[r²SCAN] Ni4RhAl5 (space group P4/mmm): shear modulus = 89.1 GPa, Young's modulus = 230 GPa, Poisson ratio = 0.29, density = 6.51 g/cm³, hydrostatic bulk modulus = 184 GPa, universal anisotropy index = 1.3
[r²SCAN] tetragonal CaRhAs (space group I4/mmm): shear modulus = 46.9 GPa, Young's modulus = 118 GPa, Poisson ratio = 0.26, density = 6.16 g/cm³, hydrostatic bulk modulus = 80.1 GPa, universal anisotropy index = 0.35
[r²SCAN] tetragonal YMnIrGe2 (space group I-4m2): shear modulus = 69.5 GPa, Young's modulus = 177 GPa, Poisson ratio = 0.27, density = 9.14 g/cm³, hydrostatic bulk modulus = 131 GPa, universal anisotropy index = 0.02
[r²SCAN+U] triclinic CuFeF5 (space group P-1): shear modulus = 29.2 GPa, Young's modulus = 71.4 GPa, Poisson ratio = 0.22, density = 3.95 g/cm³, hydrostatic bulk modulus = 32.5 GPa, universal anisotropy index = 8.4
[r²SCAN+rVV10] rhombohedral Hg3HfO2F6 (space group R-3m): shear modulus = 23.7 GPa, Young's modulus = 64.1 GPa, Poisson ratio = 0.35, density = 8.68 g/cm³, hydrostatic bulk modulus = 64.8 GPa, universal anisotropy index = 2.2
[r²SCAN] tetragonal MgAu5Zn (space group P4/mmm): shear modulus = 18.3 GPa, Young's modulus = 52.3 GPa, Poisson ratio = 0.43, density = 14.4 g/cm³, hydrostatic bulk modulus = 120 GPa, universal anisotropy index = 1.7
[r²SCAN] tetragonal Y4Mg3Au (space group P4/mmm): shear modulus = 27.6 GPa, Young's modulus = 70.4 GPa, Poisson ratio = 0.27, density = 4.93 g/cm³, hydrostatic bulk modulus = 51.3 GPa, universal anisotropy index = 1.3
[r²SCAN] tetragonal LaRu2Al2B (space group P4/mmm): shear modulus = 98.9 GPa, Young's modulus = 240 GPa, Poisson ratio = 0.21, density = 6.68 g/cm³, hydrostatic bulk modulus = 135 GPa, universal anisotropy index = 0.29